{"compound": "Ga4 Lu1 Ni1(100) slab", "space_group": "Cmcm", "system": "ISPIN = 1", "method": "r2SCAN meta-GGA", "work function φ [eV]": 4.3}
{"compound": "Ir1 N1 Ti3(121) slab", "space_group": "Imma", "method": "r2SCAN meta-GGA", "E_surf [J m⁻²]": 2.4}